DFT results

Compound & Symmetry & System & Method & Remark & Result \\
\hline
amorphous InGaZnO4 & - & Zn atom (bonded to 4 O; 3.65 Å from the defect) at an O vacancy holding one H (charge +1; as H on metal; the missing O was bonded to 1 Ga and 2 Zn; nearest metals Zn at 1.9 Å, Zn at 2.1 Å, Ga at 2.1 Å, Zn at 2.8 Å and In at 3.3 Å) & r²SCAN & such values missed their lab check; a learned potential made the glass; includes a lasting rearrangement of the glass & ⁶⁷Zn C_Q -24.1 MHz; EFG tensor asymmetry 0.43 \\
freestanding (101)-oriented ZrO$_2$ thin film 8 cation layers thick, cut from the ferroelectric orthorhombic Pca2_1 phase & - & P ∥ c, 3 NH$_3$(ads) per face, 37 Å² cell & r2SCAN+rVV10 & not checked against measurements; it may have no barrier to the lower form; only metastable & d_7,8 (cation layers numbered from the P+ surface) 1.746 Å \\
tetragonal (P42/nmc) Hf0.5Zr0.5O2 with Sb on 18.8% of the cation sites and compensating vacancies on 4.69% of the O sites & - & stress-free, one quasi-random Hf13Zr13Sb6O61 cell & r2SCAN+rVV10 & this method missed its lab check; the tetragonal cell is distorted, and is tetragonal only on average & ΔE relative to the polar Pca2_1 phase -7.8 meV per formula unit \\
AA-stacked bilayer 1T-HfS$_2$ & - & atomic planes listed from the bottom, A/B/C for anions and a/b/c for cations & optB86b-vdW & not checked against measurements; sensitive to the choice of valence shells & distance from the top atomic plane of the lower layer to the bottom atomic plane of the upper layer 2.954 Å \\
inward transport of atomic oxygen at the silicon-terminated (111) facet of TiSi$_2$ in the C54 structure & - & axes a < b < c, the most weakly bound atom of an adsorbed layer of 10.3 O atoms/nm² (7 per cell), with the others left on the surface, from its most stable site up to 2.15 Å deep to that 2.15 to 4.3 Å deep & rev-vdW-DF2 & not checked against measurements; the clean surface is partly reconstructed; metastable, as a structure with another adatom moved lies lower & overall energy barrier without zero-point correction 1.88 eV \\
monoclinic HfO2 & P21/c & interstitial Ta, net spin 1 μB at charge 0 and 0 μB at charge -1 & r²SCAN & - & generalised configuration coordinate offset ΔQ between the 0 and -1 charge states 1.99 amu^½ Å; maximum displacement of any atom between the q = 0 and q = -1 geometries 0.09 Å \\
hydrogenated amorphous silicon carbonitride (SiCN:H) with 39% H (modelled as Si36N22C28H54) & - & one Ne atom, at one cell's bottleneck, in a ring of 13 Si, 10 C and 3 N atoms, centred 2 Å from the nearest atom of the undisturbed glass, closest contact Ne to H 2.12 Å & r2SCAN+rVV10 & not checked against measurements; the glass is a bond-switching model & permeation barrier (highest point on the lowest-barrier path through the glass, relative to the free gas) 0.15 eV; migration energy E$_m$ (deepest site to the peak of the lowest-barrier path across the glass) 0.29 eV; change in the permeation barrier due to zero-point motion 0.02 eV \\
interstitial H in a non-crystalline In-Ga-Zn mixed oxide (In:Ga:Zn = 4:2:3 by moles of metal) & - & 168-atom supercell, sample 3 & DD-PBE0 + transition-state theory with r2SCAN prefactors & a learned potential made the glass; the activation energy is too high, to judge by measurements; corrected for the glass's own relaxation & log10 of the defect diffusivity in cm²/s, charge +1, 100 °C -18.9; log10 of the defect diffusivity in cm²/s, charge +1, 200 °C -15.0; log10 of the defect diffusivity in cm²/s, charge +1, 300 °C -12.5; log10 of the defect diffusivity in cm²/s, charge +1, 400 °C -10.8 \\
α-quartz SiO$_2$ & - & complex of Cu in an interstitial position and N at the O position, charge +1, spin 1/2, about C1 symmetry, nucleus: O with 2 Si at 1.63 to 1.67 Å and 1 Cu at 2.31 Å, 2.31 Å from the atom with the most spin & HSE06 & - & ¹⁷O isotropic hyperfine coupling constant -27.7 MHz; ¹⁷O dipolar hyperfine coupling T (A∥ = a$_{iso}$ + 2T) -7.60 MHz; electric quadrupole interaction constant eQV_zz/h of O-17 -4.73 MHz; asymmetry parameter of the electric-field-gradient (EFG) tensor 0.63; site spin magnetisation (Voronoi-cell integration) 0.038 electrons; N$_s$↑ − N$_s$↓ in the atom's PAW sphere 0.003 electrons \\
two-atom system of uncharged Mn and Cu in free space & - & state: lowest found, energy reference: free atoms & scalar-relativistic LDA & not checked against measurements & energy relative to the separated atoms at R = 0.6 Å 602.5 eV; energy relative to the separated atoms at R = 0.7 Å 336.8 eV; energy relative to the separated atoms at R = 0.8 Å 198.8 eV; energy relative to the separated atoms at R = 0.9 Å 120.1 eV; energy relative to the separated atoms at R = 1 Å 72.88 eV; energy relative to the separated atoms at R = 1.1 Å 44.41 eV \\
Hf-substituted perovskite SrTiO$_3$ (1 Hf on Ti sites per 4 formula units) & - & (111) film at 0% biaxial strain, space group P1, pseudocubic axes a ≤ b ≤ c, single domain at 0 K and fixed strain & LDA & the same calculation in r2SCAN+rVV10 missed its lab check; a very soft mode makes the permittivity uncertain normal to the film; for one orientation of the dopants; the cell is polar, so this may be a frozen ferroelectric's response; omits the quantum motion that keeps real SrTiO3 non-polar & lowest principal static dielectric constant 59.6; second-largest eigenvalue of the total (electronic + ionic) dielectric tensor 180; static relative permittivity ε$_r$ (maximum principal value) 267 \\
Pd2Si & P-62m & Si vacancy, the 2c Si site & LAK + defect scattering theory & not checked against measurements; the crystal distorts easily, so it may depend on the cell; a host atom left its site as it relaxed; may depend on the cell's size & Δρ$_0$,avg/c in the dilute limit 44.2 μΩ cm per at.% \\
compressively strained SiO$_2$/Si(001) (1.5% biaxial) & - & mean line of the regular Si atoms inside the amorphous SiO2 in a stack & PBEsol on HSE06 geometries & one small model of the interface; the frozen core made Si's shifts 12% too large in test molecules & σ of the initial-state Si 2p core-level shifts over atoms 0.21 eV \\
gas-phase ion-pair formation e⁻ + GaMe3(PH3) → GaMe2(PH3)⁺ + CH3⁻ + e⁻ & - & - & r2SCAN-D4//ωB97X-D3(BJ) & not checked against measurements & E$_{th}$ (thermochemical, 0 K) 8.38 eV \\
one chlorine atom incorporated on the aluminum sublattice in the outermost plane of the aluminum-terminated (110) face of Al$_3$Ti & - & optimized geometry has Cl off its nominal site & rev-vdW-DF2 & this method missed its lab check on pure metals & incorporation energy of Cl in place of Al (Cl supplied by gaseous HCl minus ½ H$_2$, displaced atom going to crystalline Al) -0.52 eV; segregation energy E$_{seg}$ with respect to the same type of site at a depth of 5.4 Å (negative if this site is favoured) -2.56 eV \\
aq. HO$_2$⁻ oxidation of SiH(SiH$_3$)F-SiH$_3$ (Si-Si bond, Si cluster model) & - & reactants plus 3 explicit H2O, etchant conc. 1 M, multistep oxidative route & ωB97M-V/C-PCM//B3LYP-D4 & this method missed its lab check; the change with temperature is unreliable; rough, as its top isn't a saddle & decadic logarithm of the Eyring–Polanyi rate per bond in s⁻¹ at 80 °C with etchant at 1 mol dm⁻³ 6.3 \\
electron-induced dipolar dissociation of gaseous GeHBr into Br⁻ and GeH⁺ & - & - & ωB97M-V//ωB97X-D3(BJ) & not checked against measurements & E$_{th}$ (thermochemical, 0 K) 7.82 eV \\
beta-Si$_3$N$_4$ & - & complex of a N vacancy and Ge at the Si position, charge 0, spin 1/2, on the N site with 3 Si at a mean 1.73 Å, about Cs symmetry, nucleus: Si with 3 N at 1.72 to 1.74 Å, with the most spin & HSE06 & the isotropic part lacks core polarization & ²⁹Si HFC A$_{xx}$ (principal value of smallest magnitude) -508 MHz; ²⁹Si A-tensor principal component of second-largest magnitude -508 MHz; ²⁹Si A-tensor eigenvalue of greatest magnitude -616 MHz \\
oxidation of the Si-Si bond in the silicon cluster model Si(OH)$_3$-SiH$_3$ by H$_2$O$_2$ in aqueous solution & - & 1 further explicit water, etchant at 1 mol/L, multistep oxidation & r2SCAN-D4/SMD//B3LYP-D4 & this method missed its lab check & effective activation Gibbs energy at 25 °C (maximum rise above the lowest preceding minimum, reactants included) 91.6 kJ mol⁻¹; decadic logarithm of the Eyring–Polanyi rate per bond in s⁻¹ at 25 °C with etchant at 1 mol dm⁻³ -3.2 \\
amorphous indium zinc oxide with an atomic In:Zn ratio of 1:5 & - & Zn atom (bonded to 4 O; 3.96 Å from the defect) at an O vacancy holding two H (charge +2; as one H on metal and a hydroxyl; the missing O was bonded to 3 In; nearest metals In at 2.1 Å, In at 2.2 Å, In at 2.9 Å, Zn at 3.5 Å and In at 3.6 Å) & r²SCAN & not checked against measurements; a learned potential made the glass; without the cell's charged background, about 0.2 eV higher per unit of positive charge; with the core hole its sign may differ & Zn 1s BE shift (initial state only) vs. mean Zn BE of the defect-free film -0.23 eV; initial-state contribution to the Zn 1s binding energy shift, referenced to the same atom with no defect present 0.04 eV \\
Hf$_{0.5}$Zr$_{0.5}$O$_2$ (polar orthorhombic Pca2₁) doped with Al on 6.25% of the cation sublattice and charge-balanced by vacancies on 1.56% of O sites & - & zero stress, single Hf$_{15}$Zr$_{15}$Al$_2$O$_{63}$ SQS, single domain, axis 1 ∥ long axis, axis 3 ∥ P (fluorite reference) & r²SCAN & not checked against measurements & piezoelectric coefficient d$_{33}$ -1.1 pm/V; piezoelectric coefficient d$_{31}$ -4.9 pm/V; piezoelectric coefficient d$_{32}$ -2.3 pm/V; piezoelectric coefficient d$_{15}$ -5.1 pm/V; piezoelectric coefficient d$_{24}$ 13.5 pm/V; thin-film piezoelectric coefficient d33,f along c, substrate-clamped -3.04 pm/V \\
the aqueous reaction CH3C(O)OOH + SiH(GeH3)(SiH3)2 → CH3COOH + Si(OH)(GeH3)(SiH3)2 & - & undissociated molecules at 1 mol/L in pure water, no explicit solvent & ωB97M-V/C-PCM//B3LYP-D4 & checked against only a few measurements & Gibbs free energy of reaction at 25 °C -392.1 kJ mol⁻¹ \\
theta-Al$_2$O$_3$ & - & oxygen–aluminum divacancy, charge: 0 e, spin: 1/2, sites: Al (CN 4, avg. Al–O 1.77 Å) and O (CN 3, avg. O–Al 1.83 Å), point group: ~Cs & HSE06 & - & integrated spin density summed over all Al sites -0.01 electrons; integrated spin density summed over all O sites 1.01 electrons \\
clean (0001) facet of Ru & - & octylphosphonic acid adsorbed, supercell area 1.57 nm², p$_{gas}$ = 10 Pa & transition-state theory on rev-vdW-DF2//r2SCAN+rVV10 & this method missed its lab check on desorption; crowded by its periodic images & lg θ$_{eq}$ for molecular adsorption at 250 °C, with no reactions considered 0.0 \\